Simulation summary

Crystal  Symmetry  Case  Method  Result
cubic C4 Ta1 Ti3  Pm3̄m  (100) surface  DFT-r2SCAN  surface energy σ 1.75 J m⁻²
orthorhombic In1 Li4 O2  Immm  -  DFT-r2SCAN  enthalpy of formation -1.60 eV atom⁻¹
trigonal F8 Mo1 Ti1  P3̄  -  r²SCAN+U+rVV10  bulk modulus K 20 GPa
tetragonal Ba1 O3 V1  I4/mmm  -  r²SCANh  largest site-resolved magnetic moment 0.81 μ_B; volume magnetization μ0M 0.19 T; magnetic energy difference ΔE = E_other − EFM (lowest-energy other order) 22 meV per magnetic atom